Simulation summary

- bare Mo(110), MoOF4 adsorbed on a full inhibitor layer of (dimethylamino)trimethylsilane (bound by SiMe3(NMe2) → SiC5H14N* + ½ H2; 2.0 per nm²), less one molecule per cell,, 1.54 nm² cell: r2SCAN+rVV10 shortest Mo–Mo distance between the molecule and the surface 2.75 angstrom, shortest distance from the molecule's O to the surface's Mo 2.10 angstrom, h(Mo) of the precursor above the uppermost heavy atom of the unperturbed layer -2.8 angstrom, net Bader charge on the adsorbed molecule -2.35 e